BeGe4O9 (space group Pm)
functional: HSE06
formation energy per atom: -1.84 eV per atom

L21 AgAuZn₂
functional: r2SCAN
formation energy per atom: -0.16 eV per atom

monoclinic InSb₃O₆ (space group P2₁/c, no. 14)
functional: r2SCAN+rVV10
formation energy per atom: -1.50 eV per atom

monoclinic Sr₂Ca₂Dy₂NiAl₂O₁₁ (space group C2/m, no. 12)
functional: r2SCAN
formation energy per atom: -3.08 eV per atom

monoclinic Tl₃InSb₂Te₂Se₄ (space group P2/m, no. 10)
functional: r2SCAN
formation energy per atom: -0.40 eV per atom

orthorhombic PdSn₃O₈ (space group Cmmm, no. 65)
functional: HSE06
formation energy per atom: -1.30 eV per atom

Y3RhO (space group I4/mcm)
functional: r2SCAN
formation energy per atom: -1.57 eV per atom

cubic CdCr₂Te₄ (space group Fd3̄m, no. 227)
functional: r2SCAN
formation energy per atom: -0.49 eV per atom

NpWO6 (space group R-3)
functional: r2SCAN+U
formation energy per atom: -2.57 eV per atom

orthorhombic CsCuSiTe₃ (space group C222₁, no. 20)
functional: r2SCAN+rVV10
formation energy per atom: -0.47 eV per atom

hexagonal NiCuSi (space group P6₃/mmc, no. 194)
functional: r2SCAN
formation energy per atom: -0.27 eV per atom

tetragonal Cu₂(NH₃)₄SO₄ (space group I4̄2d, no. 122)
functional: r2SCAN+U
formation energy per atom: -0.65 eV per atom